orthorhombic Sn3S (Pmm2) | HSE06 | computed band-gap energy: 0.0 eV
trigonal TiAgAl3 (P3m1) | r2SCAN+rVV10 | 589 nm reflectivity: 42.19 % | n(589 nm): 2.729 | k at 589 nm: 2.231 | n(193 nm): 0.877 | k at 193 nm: 2.314
orthorhombic scandium(III) sulfide (Fddd), +0.8% [001] uniaxial strain | PBEsol (remark: doubtful) | CBM effective mass: 0.41 mₑ
monoclinic LaAlTiO5 (C2/c), +1.5% equibiaxial strain in (001) | r2SCAN (remark: doubtful) | orientationally averaged effective hole mass (harmonic average): 3.976 mₑ